K3 N3 S1 (space group No. 62) by r²SCAN+rVV10 → volume per atom 27.4 A^3/atom
O4 Ti1 V1 (space group No. 65) by r2SCAN → largest local moment 0.81 μ_B, E(lowest non-FM order) − E(FM) -1 meV per magnetic atom